Computed values

When Mn incorporated on the Ti sublattice in anatase TiO2 in I41/amd (overall spin moment 2 μB when the defect charge is +1, 3 μB when it is 0) is calculated with HSE06 hybrid DFT (remark: the same atoms are lower as another defect; the spin is unsure; may be a broken-symmetry spin state), the mass-weighted displacement ΔQ between the charge states (+1/0) is 2.37 amu^½ Å and the largest displacement of an atom between the charge states (+1/0) is 0.24 Å.
When a P–As defect pair (P_C–As_Si) in 4H-SiC (on a hexagonal C lattice site and a quasi-cubic Si lattice site, total spin moment 1 μB in the +1 charge state and 0 μB in the 0 charge state) is calculated with DD-r2SCAN (remark: one charge is never the lowest (negative U); the same atoms are lower as another defect), the mass-weighted displacement ΔQ between the charge states (+1/0) is 2.18 amu^½ Å and the largest displacement of an atom between the charge states (+1/0) is 0.24 Å.
When Re incorporated on the Al sublattice in α-Al2O3 (overall spin moment 1 μB when the defect charge is -1, 0 μB when it is -2) is calculated with DD-r2SCAN, the mass-weighted displacement ΔQ between the charge states (-1/-2) is 1.53 amu^½ Å and the largest displacement of an atom between the charge states (-1/-2) is 0.12 Å.
When a vacancy–Sn defect pair (V_Zn–Sn_In) in InGaZnO4 in P2/m (cation-ordered model, 6-fold O-coordinated In site, mean neighbour distance 2.19 Å, spin moment 1 μB at charge 0 and 0 μB at charge -1) is calculated with HSE06 hybrid DFT (remark: one charge is never the lowest (negative U)), the mass-weighted displacement ΔQ between the charge states (0/-1) is 4.00 amu^½ Å and the largest displacement of an atom between the charge states (0/-1) is 0.28 Å.
We ran HISS on C incorporated on the O sublattice in polar orthorhombic HfO2 in Pca21 (on O bonded to 4 Hf at 2.18 Å on average, magnetization 0 μB per cell at charge +6 and 1 μB per cell at charge +5, not the lowest-energy form at charge +5) (remark: it has rearranged away from the named sites; one charge is never the lowest (negative U); an unsure charge correction; a lower structure may be missing) and found that its mass-weighted displacement ΔQ between the charge states (+6/+5) is 3.04 amu^½ Å and its largest displacement of an atom between the charge states (+6/+5) is 0.28 Å.
When an O–Pt defect pair (O_i–Pt_Si) in Si (overall spin moment 1 μB when the defect charge is +1, 0 μB when it is 0) is calculated with r2SCAN meta-GGA (remark: one charge would lose its carrier to a band), the mass-weighted displacement ΔQ between the charge states (+1/0) is 1.50 amu^½ Å and the largest displacement of an atom between the charge states (+1/0) is 0.09 Å.
We ran DD-r2SCAN on Hf incorporated on the Al sublattice in AlN (overall spin moment 1 μB when the defect charge is 0, 2 μB when it is -1) (remark: the spin is unsure) and found that its mass-weighted displacement ΔQ between the charge states (0/-1) is 2.44 amu^½ Å and its largest displacement of an atom between the charge states (0/-1) is 0.15 Å.
We ran HSE06 hybrid DFT on N on O's site in monoclinic ZrO2 in P21/c (on the O site with 4 Zr neighbours at a mean 2.21 Å, net spin 1 μB at charge 0 and 0 μB at charge -1, in a metastable form at charge 0) (remark: one charge is never the lowest (negative U)) and found that its mass-weighted displacement ΔQ between the charge states (0/-1) is 2.39 amu^½ Å and its largest displacement of an atom between the charge states (0/-1) is 0.17 Å.